At the MACE-MPA-0 (machine-learned potential) level, Ta2IrCo5 [Amm2] (-1.2% biaxial strain in the (010) plane) shows a strain energy of 4.643 meV atom⁻¹ and a direction-averaged in-plane stress σip (positive for tension) of -4.858 GPa. According to SevenNet-l3i5 (machine-learned potential), Ni3CoSi4 [#26] ((001) plane strained biaxially by +0.8%) has a strain energy of 0.774 meV atom⁻¹ and a direction-averaged in-plane stress σip (positive for tension) of 1.276 GPa.